At the transition-state theory on r²SCAN+rVV10 level, the reaction O-SiH3* + MeNH2 → O-SiH2(NHMe)* + H2 (co-reactant's ligand exchange; following O-H* + SiH3(NiPr2) → O-SiH3* + HNiPr2; the grafted Si is bonded to one O of the surface) on SiO₂(101) (α-cristobalite, 4.9 single silanols/nm²) (cell area 1.63 nm²) (remark: this method missed its lab check on barriers; a higher saddle may lie on the way) shows a log10 of the rate of crossing the barrier in s⁻¹ (from the gas at 1 Torr, per free site, 200 °C) of -4.3, a log10 of the rate of crossing the barrier in s⁻¹ (from the gas at 1 Torr, per free site, 300 °C) of -3.6, a log10 of the rate of crossing the barrier in s⁻¹ (from the gas at 1 Torr, per free site, 400 °C) of -3.2, a log10 of the rate constant of crossing the barrier in s⁻¹ (from the adsorbed state, 100 °C) of -5.4, a log10 of the rate constant of crossing the barrier in s⁻¹ (from the adsorbed state, 200 °C) of -2.2 and a log10 of the rate constant of crossing the barrier in s⁻¹ (from the adsorbed state, 300 °C) of -0.1. At the r²SCAN + T-matrix and Boltzmann transport level, Au_Ga in ZnInGaO₄ (IGZO) [R3m, no. 160] (ordered model, charge q = 0, n_def = 1×10²⁰ cm⁻³) (remark: this method missed its lab check; the real, disordered material conducts heat much less well) shows a lattice thermal conductivity at 300 K (along c) of 13.4 W/(m K). According to HSE06 ΔSCF on r²SCAN+rVV10 geometries, a Br atom (bonded to Hf of the surface) of reacted HBr (split into Br (on Hf) and H (on O)) on bare, unpassivated amorphous HfO₂ (at a coverage of 0.84/nm²) (remark: not checked against measurements; one small patch, and a learned potential made the glass; other products may be lower) has a core-level Br 3d5/2 binding-energy shift (relative to Br bonded to H in gaseous HBr) of -3.47 eV. At the ωB97M-V/SMD//B3LYP-D4 level, Si–Si bond rupture in aqueous medium with OH⁻ as the etching species (silicon represented by the cluster Si(SiH₃)F₂–SiH₃) (no added explicit waters, c(etchant) = 1 mol dm⁻³, via an associative pathway) (remark: this method missed its lab check; with so few waters the barrier may be far off) shows a gas-phase electronic part of the Gibbs energy barrier at 25 °C of 22.3 kJ/mol, a continuum solvation part of the Gibbs energy barrier at 25 °C of 16.6 kJ/mol, a zero-point part of the Gibbs energy barrier at 25 °C of -4.5 kJ/mol, a thermal enthalpy part of the Gibbs energy barrier at 25 °C of -1.1 kJ/mol and an entropic (-TΔS) part of the Gibbs energy barrier at 25 °C of 0.8 kJ/mol. According to GGA-PBEsol, Pd cluster with 3 atoms on Rh(111) (lowest-energy flat-lying configuration) has a shortest Pd-Pd distance within the cluster of 2.71 Å, a shortest distance to a surface Rh atom of 2.60 Å, a net Bader charge on the cluster of -0.12 e, a net Hirshfeld spin moment on the cluster of 0.0 μB and an adhesion energy against the free cluster frozen in this shape (positive if bound) of 8.11 eV. According to ωB97X-D3(BJ), gaseous In(CH3CH2O)F2 has a dipole moment of 3.06 D. At the r²SCAN on HSE06 geometries level, a vacancy of P next to interstitial H in zinc-blende InP [F-43m] (charge +1, spin 1/2, about Cs symmetry, nucleus: P with 4 In at 2.56 Å, 6.54 Å from the atom with the most spin) (remark: this charge is never the stable one; the isotropic part lacks core polarization) shows an isotropic ³¹P hyperfine coupling a of 32.3 MHz and an axial ³¹P hyperfine coupling b (A∥ = a + 2b) of 4.48 MHz. At the DLPNO-CCSD(T)/CBS//B3LYP-D4 plus ωB97M-V/SMD solvation level, the aqueous oxidation of the Si-P bond of SiH2(OH)-PH2 (a cluster model of phosphorus-doped silicon) by H2O2 (3 further explicit waters, etchant at 1 mol/L, a second alternative to the lowest path found, multistep oxidation) (remark: this method missed its lab check) shows a Gibbs energy barrier at 25 °C (largest rise from the reactants or any minimum reached first) of 109.9 kJ/mol.